With r2SCAN with HSE06 band edges, we obtain for a silver substitutional on tellurium in α-tellurium dioxide (each chemical potential set to the energy per atom of the pure element) (remark: not checked against measurements) a midgap formation energy of 2.86 eV and a defect charge state q (EF at midgap) of -2 e.
Calculations on an iodine substitutional on sulfur in stibnite antimony trisulfide (4c Wyckoff site, 3 Sb neighbors at an average of 2.63 Å, chemical potentials referenced to the elemental phases (Δμi = 0)) with rev-vdW-DF2 with HSE06 band edges (remark: not checked against measurements) yield a midgap formation energy of 0.29 eV and a defect charge state q (EF at midgap) of 1 e.
With rev-vdW-DF2 with HSE06 band edges, we obtain for a silver substitutional on zinc in MgZn7Se8 [F-43m, no. 216] (ordered alloy, 4b site with 4 Se nearest neighbors at an average distance of 2.47 Å, chemical potentials set to those of the pure elements) (remark: not checked against measurements) a midgap formation energy of 1.78 eV and a defect charge state q (EF at midgap) of -1 e.
Calculations on a lead substitutional on dysprosium in cubic dysprosium oxide (Wyckoff 8a site with 6 O neighbours, mean distance 2.28 Å, chemical potentials set to the elemental phases) with HSE06 (remark: the guest's 4f shell is frozen; not checked against measurements) yield a midgap formation energy of 7.48 eV, a defect charge state q (EF at midgap) of -1 e, a formation energy E_f of the defect with charge +1 for a Fermi level at the top of the valence band of 4.80 eV and a formation energy E_f of the defect with charge -1 for a Fermi level at the top of the valence band of 10.21 eV.